KPrS₂ (R3̄m), mobile holes (h⁺)
functional: HSE06
thermopower S with 1e+18 carriers/cm³ at 900 K: 766 μV K⁻¹
thermopower S with 1e+19 carriers/cm³ at 900 K: 568 μV K⁻¹
thermopower S with 1e+20 carriers/cm³ at 900 K: 373 μV K⁻¹
thermopower S with 1e+21 carriers/cm³ at 900 K: 200 μV K⁻¹

Tl₂AlF₅ (Cmcm), mobile holes (h⁺)
functional: HSE06+SOC
thermopower S with 1e+18 carriers/cm³ at 900 K: 689 μV K⁻¹
thermopower S with 1e+19 carriers/cm³ at 900 K: 491 μV K⁻¹
thermopower S with 1e+20 carriers/cm³ at 900 K: 297 μV K⁻¹
thermopower S with 1e+21 carriers/cm³ at 900 K: 127 μV K⁻¹

Cd2TeS (P-4m2), electrons
functional: HSE06+SOC
thermopower S with 1e+18 carriers/cm³ at 900 K: -385 μV K⁻¹
thermopower S with 1e+19 carriers/cm³ at 900 K: -199 μV K⁻¹
thermopower S with 1e+20 carriers/cm³ at 900 K: -71 μV K⁻¹

SrTa₄O₁₁ (P6₃22), n-type carriers
functional: HSE06+SOC
thermopower S with 1e+18 carriers/cm³ at 900 K: -759 μV K⁻¹
thermopower S with 1e+19 carriers/cm³ at 900 K: -561 μV K⁻¹
thermopower S with 1e+20 carriers/cm³ at 900 K: -363 μV K⁻¹
thermopower S with 1e+21 carriers/cm³ at 900 K: -174 μV K⁻¹

Ca(SCN)2·2H2O (Pnma), holes
functional: HSE06+SOC
thermopower S with 1e+18 carriers/cm³ at 900 K: 797 μV K⁻¹
thermopower S with 1e+19 carriers/cm³ at 900 K: 599 μV K⁻¹
thermopower S with 1e+20 carriers/cm³ at 900 K: 400 μV K⁻¹
thermopower S with 1e+21 carriers/cm³ at 900 K: 201 μV K⁻¹

Sr₃Al₂Si₂ (Immm), n-type carriers
functional: HSE06+SOC
thermopower S with 1e+18 carriers/cm³ at 900 K: -7 μV K⁻¹
thermopower S with 1e+19 carriers/cm³ at 900 K: -7 μV K⁻¹
thermopower S with 1e+20 carriers/cm³ at 900 K: -6 μV K⁻¹
thermopower S with 1e+21 carriers/cm³ at 900 K: -4 μV K⁻¹

N₂H₉InP₂O₈ (Fdd2), mobile holes (h⁺)
functional: HSE06+SOC
remark: The holes are so heavy that they may hop rather than move in bands, which the calculation assumes
thermopower S with 1e+18 carriers/cm³ at 900 K: 844 μV K⁻¹
thermopower S with 1e+19 carriers/cm³ at 900 K: 646 μV K⁻¹
thermopower S with 1e+20 carriers/cm³ at 900 K: 447 μV K⁻¹
thermopower S with 1e+21 carriers/cm³ at 900 K: 248 μV K⁻¹

KNaMoO₂F₄ (P4/nmm), n-type carriers
functional: HSE06+SOC
remark: The electrons are so heavy that they may hop rather than move in bands, which the calculation assumes
thermopower S with 1e+18 carriers/cm³ at 900 K: -814 μV K⁻¹
thermopower S with 1e+19 carriers/cm³ at 900 K: -616 μV K⁻¹
thermopower S with 1e+20 carriers/cm³ at 900 K: -417 μV K⁻¹
thermopower S with 1e+21 carriers/cm³ at 900 K: -214 μV K⁻¹

TiSnO4 (Cm), holes
functional: HSE06+SOC
thermopower S with 1e+18 carriers/cm³ at 900 K: 701 μV K⁻¹
thermopower S with 1e+19 carriers/cm³ at 900 K: 502 μV K⁻¹
thermopower S with 1e+20 carriers/cm³ at 900 K: 307 μV K⁻¹
thermopower S with 1e+21 carriers/cm³ at 900 K: 131 μV K⁻¹

Al2Se5 (C2/m), electrons
functional: r2SCAN+SOC
thermopower S with 1e+18 carriers/cm³ at 900 K: -631 μV K⁻¹
thermopower S with 1e+19 carriers/cm³ at 900 K: -433 μV K⁻¹
thermopower S with 1e+20 carriers/cm³ at 900 K: -239 μV K⁻¹
thermopower S with 1e+21 carriers/cm³ at 900 K: -58 μV K⁻¹

AgAl₃As₂Se₂ (P4̄m2), n-type carriers
functional: HSE06+SOC
thermopower S with 1e+18 carriers/cm³ at 900 K: -532 μV K⁻¹
thermopower S with 1e+19 carriers/cm³ at 900 K: -344 μV K⁻¹
thermopower S with 1e+20 carriers/cm³ at 900 K: -197 μV K⁻¹
thermopower S with 1e+21 carriers/cm³ at 900 K: -100 μV K⁻¹

MgBeTe₂ (I4̄2d), n-type carriers
functional: HSE06+SOC
thermopower S with 1e+18 carriers/cm³ at 900 K: -539 μV K⁻¹
thermopower S with 1e+19 carriers/cm³ at 900 K: -344 μV K⁻¹
thermopower S with 1e+20 carriers/cm³ at 900 K: -181 μV K⁻¹